Computed values

Within PBEsol, CdZn2SSe2 (Imm2) is found to have a volume of 23.1 Å³/atom.

Mg2ZnCd3S2Se4 (P1) was studied in PBEsol, where its hole mass (harmonic mean over directions) equals 0.406 m_e, its shear modulus (Hill average) equals 17.21 GPa, its Young's modulus (Hill average) equals 46.76 GPa, its highest zone-centre vibration of the computed cell equals 344.7 cm⁻¹, its energy of mixing from MgCd2SSe2 and MgZn2SSe2 in the Cmc21 structure equals 2.862 meV/atom and its Poisson's ratio (Hill average) equals 0.359.

the rubidium chromium sulfide RbCrS2 (R3m) ((10-10) in-plane biaxial strain of -1%) was studied in PBEsol, where its net magnetic moment equals 0.75 μB/atom.

Within rSCAN, C40 TaGe2 is found to have a formation energy of -0.21 eV/atom.

Within r²SCAN, the yttrium rhodium silicide Y2RhSi (Amm2) is found to have a computed band gap of 0.00 eV.

Within r²SCAN, the Ca-Pt-Zn compound Ca3Pt4Zn (I4/mmm) is found to have a volume of 18.7 Å³/atom.

Within PET-MAD-S 1.6 (machine-learned potential), the tungsten niobium antimonide W2NbSb (P4_2/mmc) is found to have a shear modulus (Hill average) of 93.29 GPa, a Young's modulus (Hill average) of 244.4 GPa, an elastic constant C11 of 424.4 GPa, an elastic constant C12 of 116.3 GPa, an elastic constant C13 of 116.8 GPa and an elastic constant C33 of 383.8 GPa.

Within r²SCAN, the strontium palladium fluoride SrPdF6 (Fm-3m) is found to have a formation energy of -2.52 eV/atom.

Within r²SCAN, InGa3P2As2 (Amm2) is found to have a volume of 22.8 Å³/atom.

Within PBEsol, TiSi3C4 (Amm2) (+0.75% uniaxial strain along [010]) is found to have an energy relative to the unstrained cell of 0.520 meV/atom and a uniaxial stress, positive in tension of 2.147 GPa.

Within AM05, InAl3SbAs3 (Pm) (remark: doubtful: it includes the strain energy of another functional's geometry) is found to have a formation energy of -0.26 eV/atom.

Within AM05, the tantalum niobium tungsten silicide TaNbWSi6 (P2) is found to have a density of states within about 0.2 eV of the Fermi level of 0.313 states/eV per atom.

the strontium cadmium oxide Sr2Cd3O5 (Immm) was studied in PET-OMat-S (machine-learned potential), where its volume equals 15.9 Å³/atom.

the Cr-Sn compound CrSn4 (Im-3m) (keeping the CrAl4 lattice) was studied in GAM (remark: without LO-TO splitting), where its highest zone-center phonon frequency equals 461 cm-1.

Hf2Ti2N4SO (Amm2) was studied in SCAN+rVV10, where its volume equals 16.7 Å³/atom.

Within r²SCAN, the sodium magnesium chloride Na2MgCl4 (Cmmm) is found to have a lattice constant a of 8.029 Å, a lattice constant b of 11.10 Å, a lattice constant c of 3.778 Å, a density of 2.092 g/cm³ and a mean distance to the nearest neighbour of 2.593 Å.